Simulation summary

molybdenum disilicide [I4/mmm], neutral silicon vacancy (V_Si), removed Si referred to the pure element; RPBE on rescaled r2SCAN geometries (remark: not checked against measurements; vacancy energies converge slowly with the cell's size in this crystal); formation energy: 2.14 eV